compound; symmetry; method; electron band mass [m₀]
AlBi2FeO6; R3; GGA-PBE; 3.22